Computed values

With r2SCAN+U, we obtain for CoW7(P2O7)8 (P-1) a formation energy from the elements of -2.31 eV atom⁻¹. With r²SCAN, we obtain for ZnMn$_2$N (Cmcm) a formation energy from the elements of -0.39 eV atom⁻¹. With r2SCAN+U, we obtain for V$_2$MnSrNa$_2$O$_8$ (P2$_1$/c) a formation energy from the elements of -2.57 eV atom⁻¹. With r²SCAN, we obtain for Zr$_2$InTe$_4$ (P2/m) a formation energy from the elements of -0.88 eV atom⁻¹. With r²SCAN, we obtain for Mg$_3$Ca$_4$ (R$\bar{3}$) a formation energy from the elements of -0.05 eV atom⁻¹. Calculations on MgCaS$_2$ (R$\bar{3}$m) with r2SCAN+rVV10 yield a formation energy from the elements of -2.06 eV atom⁻¹. Calculations on Hf2ZrN2 (P-3c1) with r²SCAN yield a formation energy from the elements of -1.56 eV atom⁻¹. Calculations on HfTaN2 (P63/mmc) (no spin) with r²SCAN yield a formation energy from the elements of -1.47 eV atom⁻¹.